Simulation summary

[r2SCAN] Ge2LaZn (P2_1/m): volume per atom = 21.6 Å3/atom
[r2SCAN+rVV10] InSbSe4 (P2/m): volume per atom = 26.1 Å3/atom